DFT results

CsRbPtH2 (R3m) by MACE-MPA-0+D3(BJ) (machine-learned potential) → formation energy -0.28 eV per atom
hexagonal CuNiSb2Sr2 (P-6m2), under biaxial strain of -2.4% in the (0001) plane by DFT-PBEsol → density of states within about 0.2 eV of the Fermi energy 0.401 states/eV per atom, elastic strain energy 15.35 meV/atom, average in-plane stress (σ_xx + σ_yy)/2 (tensile > 0) -4.382 GPa